DFT results

amorphous HfO2 with 6.7 OH per nm², reaction C6H4N3* + H* → benzotriazole at a full inhibitor layer of benzotriazole (bound by benzotriazole + OH* → C6H4N3* + H2O; 4.2 per nm²), 1.19 nm² cell by transition-state theory on optB88-vdW//r2SCAN+rVV10 (remark: r2SCAN+rVV10 missed its lab check on layers' densities and losses; one patch of a glass that a learned potential made) → Arrhenius activation energy of the forward reaction (250 °C) 0.27 eV, log10 of the rate constant of the forward reaction in s⁻¹ (250 °C) 9.8, log10 of the reverse rate constant in s⁻¹ (250 °C) 11.4, Arrhenius activation energy of desorption of the gaseous product (250 °C) 1.27 eV, log10 of the rate constant of desorption of the gaseous product in s⁻¹ (250 °C) 5.2